Calculated properties

[rev-vdW-DF2] tetragonal CaSc₂Au₃ (#123): E_f = -0.9 eV/atom
[DFT-r2SCAN] orthorhombic Hg₃Se₂Te (#25): E_f = -0.2 eV/atom
[SevenNet-l3i5 (machine-learned potential)] tetragonal ScPd₅S (#123): E_f = -0.6 eV/atom
[r²SCAN+SOC] rhombohedral Ti₂AlC (#166): E_f = -0.8 eV/atom
[PET-MAD-S 1.6 (machine-learned potential)] Cu2Si (P-62m): E_f = 0.0 eV/atom
[DFT-r2SCAN] rhombohedral In₄GaNSb₄ (#160): E_f = 0.0 eV/atom
[DFT-PBEsol] rhombohedral Cs₂SrS₂O₈ (#166): E_f = -2.1 eV/atom
[DFT-PBEsol] Mo2IrAl9 (P312): E_f = -0.3 eV/atom
[DFT-r2SCAN] tetragonal ScZrRuRh (#99): E_f = -0.9 eV/atom
[rSCAN] Pb2CdSnSe4 (R-3m) (remark: doubtful: it includes the strain energy of another functional's geometry): E_f = -0.6 eV/atom
[DFT-HSE06] Ti2AgAl8 (P4/mmm) (remark: doubtful: it includes the strain energy of another functional's geometry): E_f = -0.2 eV/atom
[PBEsol+D3] monoclinic Al₂Se₂S (#8) (remark: doubtful: it includes the strain energy of another functional's geometry): E_f = -1.0 eV/atom
[DFT-r2SCAN] AgAlSe2 (R-3m): E_f = -0.6 eV/atom
[PET-OMAD-S (machine-learned potential)] cubic AgGeSb (#216): E_f = 0.2 eV/atom
[WC] trigonal MnNi₃Ga₂ (#164) (remark: doubtful: it includes the strain energy of another functional's geometry): E_f = -0.3 eV/atom
[DFT-PBEsol] trigonal BaYPd₂Ga₂ (#164): E_f = -0.8 eV/atom
[PET-OMat-S (machine-learned potential)] trigonal MgLaAlPb₂ (#156): E_f = -0.2 eV/atom
[DFT-HSE06] tetragonal SbGaO₂S (#99): E_f = -1.2 eV/atom
[PET-OMAD-S (machine-learned potential)] SrIrGe2 (R-3m): E_f = -0.6 eV/atom
[SevenNet-l3i5 (machine-learned potential)] monoclinic Y₁₀BC (#12): E_f = -0.1 eV/atom
[MACE-MPA-0 (machine-learned potential)] B20 CrSi: E_f = -0.3 eV/atom [measured: formation enthalpy -0.325 eV/atom (298 K)]
[optB88-vdW] V6Mo3W (Amm2) (remark: doubtful: it includes the strain energy of another functional's geometry): E_f = -0.1 eV/atom
[DFT-r2SCAN] Zr3Ir2NiZnAl2 (Amm2): E_f = -0.8 eV/atom
[DFT-r2SCAN] tetragonal MgZr (#129): E_f = 0.0 eV/atom
[PET-OMat-S (machine-learned potential)] monoclinic NbW₂S₄ (#12): E_f = -0.6 eV/atom
[PET-OMAD-S (machine-learned potential)] rhombohedral Au₄CaSb₂ (#166): E_f = -0.3 eV/atom
[DFT (LDA)] cubic PtAl₇ (#225): E_f = -0.2 eV/atom
[DFT-HSE06] rhombohedral Nb₃Mo₃AgAl (#146): E_f = 0.1 eV/atom
[SevenNet-l3i5 (machine-learned potential)] tetragonal RbAgC₂ (#123): E_f = 0.3 eV/atom
[RPA@r²SCAN] tetragonal Ta₂Pt₃ (#139) (remark: doubtful: it includes the strain energy of another functional's geometry): E_f = -0.7 eV/atom
[mBEEF] tetragonal La₂Pd₂PBiO₂ (#99) (remark: doubtful: it includes the strain energy of another functional's geometry): E_f = -2.0 eV/atom
[r²SCAN+SOC] monoclinic Ba₃SrZn₂As₂Sb₂ (#6): E_f = -1.1 eV/atom